We ran vdW-DF-cx on cubic trilithium antimonide (+1% uniaxial strain along [111], other dimensions held) and found that its energy relative to the unstrained cell is 1.155 meV/atom and its uniaxial stress, positive in tension is 0.879 GPa.
We ran AM05 on zinc-blende ZnS (F-43m) (-0.5% uniaxial strain along [111]) and found that its energy relative to the unstrained cell is 0.186 meV/atom and its uniaxial stress, positive in tension is -0.619 GPa.
We ran Vashishta (force field) on α-quartz SiO2 (P3121) (+3% biaxial strain in the (0001) plane, other dimensions held) and found that its energy relative to the unstrained cell is 5.893 meV/atom and its mean in-plane stress, positive in tension is 2.362 GPa.
When α-elemental tin (+1.5% biaxial strain in the (001) plane) is calculated with GFN1-xTB (tight binding), the energy relative to the unstrained cell is 2.766 meV/atom and the mean in-plane stress, positive in tension is 0.860 GPa.
We ran DFT (PBEsol) on Ge1 Hf2 (I4/mcm) (+1.2% biaxial strain in the (001) plane) and found that its energy relative to the unstrained cell is 5.124 meV/atom and its mean in-plane stress, positive in tension is 3.526 GPa.
When cubic aluminium phosphide (-4.5% biaxial strain in the (001) plane) is calculated with PET-MAD-S 1.6 (machine-learned potential), the energy relative to the unstrained cell is 36.51 meV/atom and the mean in-plane stress, positive in tension is -6.763 GPa.
We ran PET-OMat-S (machine-learned potential) on L12 PtCu3 (+2.4% uniaxial strain along [001], other dimensions held) and found that its energy relative to the unstrained cell is 4.900 meV/atom and its uniaxial stress, positive in tension is 4.936 GPa.
When ordered Mg0.5Zn0.5O (R-3m) (+1.5% biaxial strain in the (0001) plane) is calculated with PBE+D3(BJ), the energy relative to the unstrained cell is 4.903 meV/atom and the mean in-plane stress, positive in tension is 5.273 GPa.
We ran r2SCAN meta-GGA on KTaO3 (Pm-3m) (+1.2% biaxial strain in the (001) plane) and found that its energy relative to the unstrained cell is 5.331 meV/atom and its mean in-plane stress, positive in tension is 5.778 GPa.
We ran EAM (force field) on Na (Im-3m) (+2.25% shear strain between [110] and [001]) and found that its energy relative to the unstrained cell is 0.347 meV/atom and its shear stress is 0.126 GPa.
When zinc-blende CdS (F-43m) (+2.25% biaxial strain in the (110) plane, other dimensions held) is calculated with Stillinger-Weber (force field), the energy relative to the unstrained cell is 11.48 meV/atom and the mean in-plane stress, positive in tension is 3.166 GPa.
When zinc-blende boron monoarsenide (+2.4% uniaxial strain along [111]) is calculated with DFT-LDA, the energy relative to the unstrained cell is 7.874 meV/atom and the uniaxial stress, positive in tension is 7.816 GPa.